Calculated properties

r2SCAN+rVV10 run on otherwise H-covered Si(001) with a (2×1) reconstruction, reaction Si2H6(g) → SiH3* + SiH3* (dissociative adsorption) at the two atoms of one dimer (bare Si and bare Si), 2.36 nm² cell finished: Si–Si interatomic distance in the product geometry, shorter of the two new bonds = 2.34 Å, length of the longer of the two new Si–Si bonds in the product = 2.34 Å